Calculated properties

Ru5Rh7 in R3m / r2SCAN meta-GGA / mass density: 12.44 g cm⁻³ / decomposition energy (negative if stable): 6 meV/atom / cohesive energy of the solid: 5.80 eV atom⁻¹ / total density of states (TDOS) at E$_{F}$: 1.02 per eV per atom
AuRh$_{2}$S$_{4}$ in P$\bar{3}$m1, No. 164 / r²SCAN+rVV10 / mass density: 6.84 g cm⁻³ / cohesive energy of the solid: 4.40 eV atom⁻¹ / total density of states (TDOS) at E$_{F}$: 0.567 per eV per atom
LiMg7V15AsO32 in Cm / HSE06 hybrid DFT / mass density: 4.28 g cm⁻³ / decomposition energy (negative if stable): 30 meV/atom
V$_{3}$Pd$_{2}$C$_{2}$ in R$\bar{3}$m, No. 166 / r2SCAN meta-GGA / mass density: 8.03 g cm⁻³ / decomposition energy (negative if stable): 39 meV/atom / cohesive energy of the solid: 5.81 eV atom⁻¹ / total density of states (TDOS) at E$_{F}$: 0.79 per eV per atom
TiW$_{3}$ in Immm, No. 71 / r2SCAN meta-GGA / mass density: 15.74 g cm⁻³ / decomposition energy (negative if stable): 23 meV/atom / cohesive energy of the solid: 7.21 eV atom⁻¹ / total density of states (TDOS) at E$_{F}$: 0.74 per eV per atom
Be$_{4}$As$_{2}$O in I$\bar{4}$2d, No. 122 / r²SCAN+rVV10 / mass density: 3.41 g cm⁻³ / decomposition energy (negative if stable): 242 meV/atom / cohesive energy of the solid: 4.25 eV atom⁻¹
CsGaSe2 in C2/c / r2SCAN meta-GGA / mass density: 4.28 g cm⁻³ / decomposition energy (negative if stable): 13 meV/atom / cohesive energy of the solid: 3.31 eV atom⁻¹
GeSi$_{3}$ in R$\bar{3}$m, No. 166 / r²SCAN+rVV10 / mass density: 3.16 g cm⁻³ / decomposition energy (negative if stable): 7 meV/atom / cohesive energy of the solid: 4.62 eV atom⁻¹
ThCo$_{4}$B in P6/mmm, No. 191 / r2SCAN meta-GGA / mass density: 10.46 g cm⁻³ / decomposition energy (negative if stable): 24 meV/atom / cohesive energy of the solid: 5.39 eV atom⁻¹ / total density of states (TDOS) at E$_{F}$: 0.60 per eV per atom
Gd5Pb3 in P63/mcm / r2SCAN meta-GGA / mass density: 9.56 g cm⁻³ / decomposition energy (negative if stable): -34 meV/atom / cohesive energy of the solid: 4.27 eV atom⁻¹ / total density of states (TDOS) at E$_{F}$: 0.30 per eV per atom
Cs$_{2}$MgBr$_{2}$Cl$_{2}$ in I4/mmm, No. 139 / r2SCAN meta-GGA / mass density: 3.66 g cm⁻³ / decomposition energy (negative if stable): 2 meV/atom / cohesive energy of the solid: 3.31 eV atom⁻¹
ThTcGaH$_{2}$ in Cmcm, No. 63 / r2SCAN meta-GGA / mass density: 9.52 g cm⁻³ / decomposition energy (negative if stable): 61 meV/atom / cohesive energy of the solid: 4.41 eV atom⁻¹ / total density of states (TDOS) at E$_{F}$: 0.40 per eV per atom